First-principles data

NiFeBaAs2 [I-4m2], (101) slab, terminated by a half-occupied layer of Ba over Fe and, on the other side, terminated by a half-occupied layer of Ba over Ni / r²SCAN / mean surface excess energy per unit area 0.90 J/m2 / isotropic part of the mean tensile surface stress 0.3 N/m
Ir2BaSi2 [P21/c], isolated Hf solute atom / r²SCAN (remark: it replaces Si) / ΔH_sol at saturation 1.58 eV / ΔV 15.9 Å³ per solute atom
HgCdS2 [Pna21], S on Hg's site / DD-RSH-CAM / (2+/+) defect level above the top of the valence band 0.60 eV / (2+/+) defect level below the bottom of the conduction band 1.09 eV / (+/0) defect level above the top of the valence band 0.84 eV / donor ionization energy (+/0) 0.85 eV
GdO2H2I [P21/m] / r²SCAN+rVV10 / formation enthalpy -2.0 eV per atom
cubic Y2O3, Hf–Al complex (Hf_Y–Al_Y) / r²SCAN / (2+/+) defect level above the top of the valence band 0.04 eV / (+/0) defect level above the top of the valence band 4.25 eV / acceptor ionization energy (0/−) 4.75 eV
InxGa1−xSe (x = 0.5) [P63/mmc], disordered solid solution / r²SCAN+rVV10 / average first-neighbour In–In interatomic distance 2.76 Å / mean separation between nearest-neighbor indium and gallium atoms 2.61 Å / mean separation between nearest-neighbor indium and selenium atoms 2.64 Å / average first-neighbour Ga–Ga interatomic distance 2.47 Å / mean separation between nearest-neighbor gallium and selenium atoms 2.47 Å
RbH2PO3 [P21/c], Tb on the Rb site, site 4e at 0.05 0.02 0.23, in equilibrium with the phases into which the crystal would decompose / r²SCAN with HSE06 band edges (remark: further charges may be stable) / defect formation enthalpy with the Fermi energy at midgap 2.60 eV
ZnGaInO4 [P2/m], vacancy–Si complex (Vac_O–Si_Ga), an ordered alloy / r²SCAN / metastable (3+/2+) defect level above the top of the valence band 1.63 eV / metastable (2+/+) defect level above the top of the valence band 0.78 eV
petedunnite (CaZnSi2O6) [C2/c], P on Si's site, in the growth that favours it most / r²SCAN with HSE06 band edges / defect formation enthalpy with the Fermi energy at midgap 0.63 eV
paralstonite BaCaC2O6, (11-22) slab, terminated by O over 2 O, O, O and CaC and, on the other side, terminated by O over O, O and Ba3C2O4 / r²SCAN / mean surface excess energy per unit area 0.55 J/m2 / offset of occupied surface levels above the VB edge 0.83 eV / isotropic part of the mean tensile surface stress 0.1 N/m
SrBa5O6 [C2/m], Ba vacancy defect, site 4g at 0 0.34 0 / r²SCAN with HSE06 band edges (remark: further charges may be stable) / 0–0 transition energy for electron capture starting from charge state -1 2.78 eV
CuGe2As3 [Cc], (010) surface, ending in CuGeAs2 over Ge2As2 / r²SCAN / E_vac − EF 4.8 eV
AlZr5Sb3 [P63/mcm], (10-10) slab, terminated by Sb over Zr / r²SCAN / γ_surf 1.2 J/m2
GaZnON [Pca21], (110) slab, terminated by GaN over GaN, from the bulk band edges / HSE06 / E_vac − E_CBM 4.0 eV
PtHo7I12 [R-3], (11-20) slab, terminated by I over I / r²SCAN+rVV10 (remark: 4f levels left out) / isotropic part of the surface stress tensor (positive for tension) 0.0 N/m
MgO, interstitial Cl (Cl_i) diffusion, rock-salt, singly positive / RPA+ on HSE06's orbitals (remark: this method missed its lab check) / migration energy for three-dimensional diffusion 2.36 eV